| compound | system | method | remark | result |
|---|---|---|---|---|
| gaseous Ti(N(CH3)2)2Cl2 | 10 Pa in 100 Pa N$_2$ | unimolecular rate theory on CCSD(T)//PBE0-D3(BJ) | the same calculation in ωB97M-V missed its lab check on main-group rates | log10(k$_{tot}$/s⁻¹) for one-step unimolecular decomposition at 100 °C -12.3; log10(k$_{tot}$/s⁻¹) for one-step unimolecular decomposition at 200 °C -5.7; log10(k$_{tot}$/s⁻¹) for one-step unimolecular decomposition at 300 °C -2.2; log10(k$_{tot}$/s⁻¹) for one-step unimolecular decomposition at 400 °C 0.0; temperature where the summed rate of all one-step unimolecular decomposition channels equals 0.01 s⁻¹ 305 °C |
| gaseous Zr(N(CH3)2)3Cp | 10 Pa in 100 Pa of N2 | unimolecular rate theory on ωB97M(2)//PBE0-D3(BJ) | the same calculation in ωB97M-V missed its lab check on main-group rates | log10(k$_{tot}$/s⁻¹) for one-step unimolecular decomposition at 100 °C -9.7; log10(k$_{tot}$/s⁻¹) for one-step unimolecular decomposition at 200 °C -3.7; log10(k$_{tot}$/s⁻¹) for one-step unimolecular decomposition at 300 °C 0.2; log10(k$_{tot}$/s⁻¹) for one-step unimolecular decomposition at 400 °C 2.3; temperature where the summed rate of all one-step unimolecular decomposition channels equals 0.01 s⁻¹ 240 °C |
| gaseous cyclo[CH2CH2CH2CH2CHCH] | 10 Pa in 100 Pa of N2 | unimolecular rate theory on CCSD(T)//PBE0-D3(BJ) | the same calculation in ωB97M-V missed its lab check on main-group rates; faster routes may be missing | log10(k$_{tot}$/s⁻¹) for one-step unimolecular decomposition at 100 °C -23.6; log10(k$_{tot}$/s⁻¹) for one-step unimolecular decomposition at 200 °C -15.9; log10(k$_{tot}$/s⁻¹) for one-step unimolecular decomposition at 300 °C -10.8; log10(k$_{tot}$/s⁻¹) for one-step unimolecular decomposition at 400 °C -7.3; temperature where the summed rate of all one-step unimolecular decomposition channels equals 0.01 s⁻¹ 630 °C |
| gaseous SiHCl3 | 10 Pa in 100 Pa N$_2$ | unimolecular rate theory on ωB97M(2)//PBE0-D3(BJ) | the same calculation in ωB97M-V missed its lab check on main-group rates | log10(k$_{tot}$/s⁻¹) for one-step unimolecular decomposition at 100 °C -27.6; log10(k$_{tot}$/s⁻¹) for one-step unimolecular decomposition at 200 °C -18.8; log10(k$_{tot}$/s⁻¹) for one-step unimolecular decomposition at 300 °C -13.1; log10(k$_{tot}$/s⁻¹) for one-step unimolecular decomposition at 400 °C -9.2; temperature where the summed rate of all one-step unimolecular decomposition channels equals 0.01 s⁻¹ 740 °C |
| gaseous Al(C2H5)2(dmap) | 10 Pa in 100 Pa of N2, dmap: 1-dimethylamino-2-propoxide | unimolecular rate theory on ωB97M(2)//PBE0-D3(BJ) | the same calculation in ωB97M-V missed its lab check on main-group rates | log10(k$_{tot}$/s⁻¹) for one-step unimolecular decomposition at 100 °C -16.8; log10(k$_{tot}$/s⁻¹) for one-step unimolecular decomposition at 200 °C -10.5; log10(k$_{tot}$/s⁻¹) for one-step unimolecular decomposition at 300 °C -6.4; log10(k$_{tot}$/s⁻¹) for one-step unimolecular decomposition at 400 °C -3.5; temperature where the summed rate of all one-step unimolecular decomposition channels equals 0.01 s⁻¹ 465 °C |
| gaseous Ti(N(CH3)2)4 | 10 Pa in 100 Pa N$_2$ | unimolecular rate theory on PBE0-D3(BJ) | the same calculation in ωB97M-V missed its lab check on main-group rates | log10(k$_{tot}$/s⁻¹) for one-step unimolecular decomposition at 100 °C -9.5; log10(k$_{tot}$/s⁻¹) for one-step unimolecular decomposition at 200 °C -3.4; log10(k$_{tot}$/s⁻¹) for one-step unimolecular decomposition at 300 °C 0.4; log10(k$_{tot}$/s⁻¹) for one-step unimolecular decomposition at 400 °C 2.3; temperature where the summed rate of all one-step unimolecular decomposition channels equals 0.01 s⁻¹ 230 °C |
| gaseous Al(N(CH3)2)Br2 | 10 Pa in 100 Pa N$_2$ | unimolecular rate theory on r2SCAN-D4//PBE0-D3(BJ) | the same calculation in ωB97M-V missed its lab check on main-group rates | log10(k$_{tot}$/s⁻¹) for one-step unimolecular decomposition at 100 °C -7.8; log10(k$_{tot}$/s⁻¹) for one-step unimolecular decomposition at 200 °C -3.3; log10(k$_{tot}$/s⁻¹) for one-step unimolecular decomposition at 300 °C -0.4; log10(k$_{tot}$/s⁻¹) for one-step unimolecular decomposition at 400 °C 1.7; temperature where the summed rate of all one-step unimolecular decomposition channels equals 0.01 s⁻¹ 240 °C |
| gaseous Zn(N(CH3)2)(C2H5) | 10 Pa in 100 Pa N$_2$ | unimolecular rate theory on CCSD(T)//PBE0-D3(BJ) | the same calculation in ωB97M-V missed its lab check on main-group rates | log10(k$_{tot}$/s⁻¹) for one-step unimolecular decomposition at 100 °C -11.5; log10(k$_{tot}$/s⁻¹) for one-step unimolecular decomposition at 200 °C -6.4; log10(k$_{tot}$/s⁻¹) for one-step unimolecular decomposition at 300 °C -3.0; log10(k$_{tot}$/s⁻¹) for one-step unimolecular decomposition at 400 °C -0.7; temperature where the summed rate of all one-step unimolecular decomposition channels equals 0.01 s⁻¹ 340 °C |
| gaseous BHI2 | 10 Pa in 100 Pa of N2 | unimolecular rate theory on ωB97M-V//PBE0-D3(BJ) | this method missed its lab check on main-group rates | log10(k$_{tot}$/s⁻¹) for one-step unimolecular decomposition at 100 °C -33.9; log10(k$_{tot}$/s⁻¹) for one-step unimolecular decomposition at 200 °C -24.2; log10(k$_{tot}$/s⁻¹) for one-step unimolecular decomposition at 300 °C -17.9; log10(k$_{tot}$/s⁻¹) for one-step unimolecular decomposition at 400 °C -13.6 |
| gaseous SiCl3N(C(CH3)(NCH3))(CH3) | 10 Pa in 100 Pa of N2 | unimolecular rate theory on PBE0-D3(BJ) | the same calculation in ωB97M-V missed its lab check on main-group rates; faster routes may be missing | log10(k$_{tot}$/s⁻¹) for one-step unimolecular decomposition at 100 °C -22.5; log10(k$_{tot}$/s⁻¹) for one-step unimolecular decomposition at 200 °C -15.0; log10(k$_{tot}$/s⁻¹) for one-step unimolecular decomposition at 300 °C -10.2; log10(k$_{tot}$/s⁻¹) for one-step unimolecular decomposition at 400 °C -6.7; temperature where the summed rate of all one-step unimolecular decomposition channels equals 0.01 s⁻¹ 575 °C |
| gaseous Al(N(CH3)2)I2 | 10 Pa in 100 Pa N$_2$ | unimolecular rate theory on ωB97M-V//PBE0-D3(BJ) | this method missed its lab check on main-group rates | log10(k$_{tot}$/s⁻¹) for one-step unimolecular decomposition at 100 °C -9.9; log10(k$_{tot}$/s⁻¹) for one-step unimolecular decomposition at 200 °C -4.9; log10(k$_{tot}$/s⁻¹) for one-step unimolecular decomposition at 300 °C -1.7; log10(k$_{tot}$/s⁻¹) for one-step unimolecular decomposition at 400 °C 0.6; temperature where the summed rate of all one-step unimolecular decomposition channels equals 0.01 s⁻¹ 290 °C |
| gaseous Ti(N(CH3)2)3Cp | 10 Pa in 100 Pa N$_2$ | unimolecular rate theory on ωB97M-V//PBE0-D3(BJ) | this method missed its lab check on main-group rates | log10(k$_{tot}$/s⁻¹) for one-step unimolecular decomposition at 100 °C -5.3; log10(k$_{tot}$/s⁻¹) for one-step unimolecular decomposition at 200 °C -1.6; log10(k$_{tot}$/s⁻¹) for one-step unimolecular decomposition at 300 °C 0.9; log10(k$_{tot}$/s⁻¹) for one-step unimolecular decomposition at 400 °C 2.6; temperature where the summed rate of all one-step unimolecular decomposition channels equals 0.01 s⁻¹ 185 °C |